DFT results

1. alpha-arsenic tritelluride, P(i) defect: DD-RSH-CAM (remark: this charge state isn't settled) nearest-neighbour distance dNN of P (neighbour: Te), charge +3 2.46 Å, nearest-neighbour distance dNN of P (neighbour: As), charge -1 2.41 Å